First-principles data

[rev-vdW-DF2] the reaction TiBr4* → TiBr3* + Br* on Al-terminated Al3Ti(110) precovered with 17.1 H per nm², 1.4 nm² cell (remark: the layer rearranges into a higher form than its reference, and a lower one may exist; the search may have missed a lower arrangement of the layer): transition-state Ti–Br bond length for the bond being broken = 3.37 Å, magnitude of the imaginary frequency at the transition state in the rigid-slab approximation = 48 cm-1, q_ads(TS), net Bader charge = -0.64 e, ΔZPE‡ (forward) = -0.01 eV